First-principles data

dangling bond on a Ga atom bonded to three N, with H added, near the interface of Si₃N₄ on the polar orientations of Al₀.₂₅Ga₀.₇₅N, 0.6 Å deep in Al₀.₂₅Ga₀.₇₅N, measured from interface 1, its cation face (0001) adjoining Si₃N₄; HISS (remark: one site in one model; a lower structure may be missing; a form with H as a separate proton is probably lower; not checked against measurements); binding energy (positive if bound) relative to a free H atom (charge 0 before and after): 3.57 eV; binding energy (positive if bound) relative to a free H atom (Fermi level at the VBM of Al0.25Ga0.75N): 0.20 eV